Formula  Space group  Case  Functional  Remark  Result  measured
BaCuSb  P6_3/mmc  -  r2SCAN  -  lattice constant a 4.584 Å; c-axis lattice parameter 9.625 Å  a = 4.614, c = 9.412 Å (BeZrSi type)
CsPtF6  R-3m  (11-20) surface, 8.0 Å film  HSE06  -  mean density of states in a window of roughly ±0.2 eV centred on EF 0.573 states/eV per atom  -
Th2Pd2In  P4/mbm  neutral In monovacancy, 30-atom supercell, referenced to the pure elements  PET-MAD-S 1.6 (machine-learned potential)  -  defect formation enthalpy ΔHf 2.32 eV  -
WAl5  P6_322  substitutional Pd on the Al site (site 3 of 3), 1 of 30 replaced  r2SCAN  doubtful: the average over energy may be far from the value at the Fermi level itself, and can even change the other way  mean density of states in a window of roughly ±0.4 eV centred on EF 0.229 states/eV per atom  -
Ba2PdCuP2  P-6m2  -  HSE06  -  mean density of states in a window of roughly ±0.2 eV centred on EF 0.179 states/eV per atom  -
C15 NbCr2  -  substitutional Sc on the Nb site, 1 of 8 replaced  r2SCAN  -  mean density of states in a window of roughly ±0.4 eV centred on EF 0.852 states/eV per atom  -
SrPdSi3  I4mm  substitutional Sn on the Si site (5-fold site), 1 of 27 replaced  PBEsol  -  energy of substitution 0.35 eV  -
Ti4Ir7Ge6  Im-3m  neutral Ge-on-Ir antisite defect (6-fold site), 34 atoms per supercell  PBEsol  -  mean density of states in a window of roughly ±0.4 eV centred on EF 0.766 states/eV per atom  -
CdTe (cadmium(II) telluride)  Pbca  (110) slab, 9.0-Å-thick slab  r2SCAN+rVV10  -  theoretical band gap 1.76 eV  bulk CdTe (F-43m): band gap = 1.44 eV (298 K)
TaNb2P3  Cm  neutral H interstitial defect, 48-atom supercell, referenced to the pure elements  HSE06  doubtful: it includes the strain energy of another functional's geometry  defect formation enthalpy ΔHf -0.09 eV  -
SrMgPt2Zn  I-4m2  -  PBEsol  -  formation energy from the elements -0.68 eV atom⁻¹  -
BaSnNb2O8  C2/m  (100) slab, 13.5-Å-thick slab  vdW-DF3-opt2  doubtful: it includes the strain energy of another functional's geometry  E_surf 1.62 J/m2  -
ordered Ga0.5Al0.5P  Cm  -  PBEsol  -  lattice constant a 6.677 Å; cell length b 3.859 Å; c-axis lattice parameter 12.79 Å; calculated density 3.248 g/cm³; mean NN distance 2.359 Å; mean bond length at the P site for 4-fold coordination 2.362 Å  -
Na4Ag2PSb  Amm2  substitutional S on the Sb site, 1 of 4 replaced  MACE-MPA-0 (machine-learned potential)  -  energy of substitution -1.06 eV  -
TaAsO5  P4/n  -  r2SCAN  doubtful  orientationally averaged effective hole mass (harmonic average) 2.918 m0  -
Sc4In3N7  R3  C substituting for N (site 2 of 3), 1 in 14  TPSS  doubtful: it includes the strain energy of another functional's geometry  energy of substitution 3.39 eV  -